DFT results

compound; case; functional; remark; segregation energy from the film's middle (negative if favorable) [eV per Nb]
isolated slab with 6 metal-atom layers built from bulk ferroelectric Pca21 HfO2 in the (001) orientation; polar axis c, 1×2 cell, with 2 × (OH⁻ added on the positive face and H⁺ added on the negative face), doped with 1 Nb for Hf and 1 N for O per 52 Å² cell, dopants in the outermost cation layer at the polarization's negative face; one-shot HSE06 on r2SCAN+rVV10 orbitals and geometries; the same calculation in r2SCAN+rVV10 missed its lab check; -1.203